AgAlS₂ (silver thioaluminate) in P3m1
functional: PET-MAD-S 1.6 (machine-learned potential)
energy relative to the I-42d structure: 72.55 meV/atom

ZnGeAs₂ (zinc germanium diarsenide) in P4̄m2
functional: PBEsol
remark: doubtful: it includes the strain energy of another functional's geometry
energy relative to the I-42d structure: 25.31 meV/atom

chalcopyrite copper thiogallate in I4̄2d, initial space group Cc
functional: PET-OMat-S (machine-learned potential)
energy relative to the I-42d structure: 0.000 meV/atom

CuInS₂ (copper indium disulfide) in P3m1
functional: PBE+D3
energy relative to the I-42d structure: 86.99 meV/atom